DFT results

| Crystal | Symmetry | Case | Method | Remark | Result |
|---|---|---|---|---|---|
| alpha-rhombohedral B | - | S at a substitutional site (7-fold site), x_S = 8.33% | DSH | - | calculated energy gap between occupied and unoccupied states 0.475 eV; total spin magnetic moment of the cell 1 μB; largest on-site spin moment 0.305 μB |
| triclinic BiCrS3 (bismuth chromium sulfide) | P-1, no. 2 | substitutional Ti on the Bi site, 1/6 substitution | rVV10 | - | calculated energy gap between occupied and unoccupied states 0.072 eV |
| orthorhombic Ga2PAs | Pmc2_1, no. 26 | neutral Ga vacancy defect (site 3 of 4), supercell size: 32 atoms | HSE06 hybrid DFT | doubtful: a missing or small moment may come from starting with too little spin, or none | calculated energy gap between occupied and unoccupied states 0.000 eV |
| tetragonal InGaB2N4 | I-42m, no. 121 | neutral In vacancy defect, supercell size: 32 atoms | DSH | - | calculated energy gap between occupied and unoccupied states 0.000 eV; total spin magnetic moment of the cell 3 μB; largest on-site spin moment 0.555 μB |
| monoclinic PdGeS2Se | C2/m, no. 12 | substitutional P on the S site (2-fold site), 1/12 substitution | DFT (PBEsol) | - | calculated energy gap between occupied and unoccupied states 0.208 eV |
| Cr3AgO8 | P-1 | Mo substituting for Cr (6-fold site), 1 in 9 | r2SCANh | - | calculated energy gap between occupied and unoccupied states 0.822 eV; total spin magnetic moment of the cell 9 μB; largest on-site spin moment 2.518 μB |
| CdZn6O7 | Imm2 | Cu substituting for Zn (site 3 of 3), 1 in 12 | optPBE-vdW | - | calculated energy gap between occupied and unoccupied states 0.000 eV |
| pyrite-type PbO2 | - | substitutional Ag on the Pb site, 1/8 substitution | r2SCAN+rVV10 | - | calculated energy gap between occupied and unoccupied states 0.000 eV |
| orthorhombic In4P3Sb | Pmm2, no. 25 | neutral P vacancy defect (site 2 of 2), supercell size: 32 atoms | HSE06 hybrid DFT | - | calculated energy gap between occupied and unoccupied states 0.000 eV |
| wurtzite MgSe | P6_3mc, no. 186 | substitutional Ge on the Se site, 1/24 substitution | DSH | - | calculated energy gap between occupied and unoccupied states 1.734 eV; total spin magnetic moment of the cell 2 μB; largest on-site spin moment 0.603 μB |
| triclinic Ge8SSe6Te | P1, no. 1 | neutral Ge vacancy defect (site 4 of 8), supercell size: 32 atoms | vdW-DF3-opt1 | - | calculated energy gap between occupied and unoccupied states 0.000 eV |
| V2Sn2S3Se5 | - | neutral Se vacancy (site 1 of 5) in a sheet, 36-atom cell | DFT (PBEsol) | doubtful: the moment doesn't fit the electron count, so bands are partly filled on this k-mesh | calculated energy gap between occupied and unoccupied states 0.000 eV |
| laitakarite (Bi4Se3) | R-3m, no. 166 | substitutional Lu on the Bi site (3-fold site), 1/16 substitution | HSE06+D3(BJ) | - | calculated energy gap between occupied and unoccupied states 0.000 eV |
| Ga2AlP2As | P3m1 | S substituting for P (site 3 of 4), 1 in 12 | HSE06 hybrid DFT | - | calculated energy gap between occupied and unoccupied states 0.000 eV |
| monoclinic Sn3Ge5Se2Te6 | Cm, no. 8 | neutral Se on the Sn site (site 1 of 3), supercell size: 48 atoms | HSE06 hybrid DFT | - | calculated energy gap between occupied and unoccupied states 0.069 eV |
| rhombohedral Ta2Ru3Si2 (tantalum ruthenium silicide) | R3m, no. 160 | neutral Si vacancy defect (11-fold site), supercell size: 28 atoms | vdW-DF3-opt1 | - | calculated energy gap between occupied and unoccupied states 0.000 eV |
| triclinic H4MnPO5F | P-1, no. 2 | neutral H vacancy defect (site 3 of 4), supercell size: 24 atoms | N12-SX | - | calculated energy gap between occupied and unoccupied states 2.366 eV; total spin magnetic moment of the cell 9 μB; largest on-site spin moment 4.568 μB |
| trigonal MgPb3Sn2Se6 (magnesium lead tin selenide) | P3m1, no. 156 | neutral Pb on the Se site (site 6 of 6), supercell size: 36 atoms | HSE06 hybrid DFT | doubtful: the moment doesn't fit the electron count, so bands are partly filled on this k-mesh | calculated energy gap between occupied and unoccupied states 0.000 eV; total spin magnetic moment of the cell 1.5 μB; largest on-site spin moment 0.286 μB |
| In5GaSb6 | P1 | Sn substituting for In (site 2 of 3), 1 in 15 | HSE06 hybrid DFT | - | calculated energy gap between occupied and unoccupied states 0.000 eV |
| B8PAs6Sb | Cm | neutral B vacancy (site 4 of 8), 32-atom cell | r2SCAN+D3(BJ)-ATM | - | calculated energy gap between occupied and unoccupied states 0.000 eV |
| Föppl-structure LiO | - | substitutional Fe on the Li site (site 1 of 2), 1/36 substitution | DFT (PBEsol) | - | calculated energy gap between occupied and unoccupied states 0.000 eV |
| trigonal Mo2SSe3 | P3m1, no. 156 | substitutional As on the Se site (site 2 of 3), x_As = 16.7% | SCAN | - | calculated energy gap between occupied and unoccupied states 0.000 eV |
| cubic Sc-Ni compound Sc2Ni | Fd-3m, no. 227 | substitutional Fe on the Ni site, 1/8 substitution | DFT (PBEsol) | - | calculated energy gap between occupied and unoccupied states 0.000 eV |
| monoclinic In2Ga2PAs3 | C2, no. 5 | substitutional Te on the As site (site 1 of 2), 1/12 substitution | HSE06 hybrid DFT | - | calculated energy gap between occupied and unoccupied states 0.000 eV |